Calculated properties

Ta4Mo3Fe in Pmmm / r2SCAN / d ln μ/d ln V of the magnetic moment μ: 4.41 / hydrostatic bulk modulus: 227 GPa
CeSr3Na2S6 in C2/m / r2SCAN+rVV10 / theoretical E_g (direct): 1.38 eV